Simulation summary

Compound, Space group, Case, Functional, Result
La6SiP2Se3, No. 12, "point defect H_{i}^{0}, supercell of 36 atoms", DFT-PBEsol, density of states within about 0.4 eV of the Fermi energy 0.359 states/eV per atom
NbZrN(1 0 1) slab, No. 129, 9.1 Å thick film, vdW-DF3-opt1, density of states within about 0.2 eV of the Fermi energy 0.881 states/eV per atom
RhTeCl, No. 12, "two-dimensional structure, 3-layer-thick film", rVV10, ionization potential 5.37 eV
CaLa2Ru, C2/m, "neutral H interstitial, 24-atom cell, from the pure elements", PET-OMat-S (machine-learned potential), E_f -0.60 eV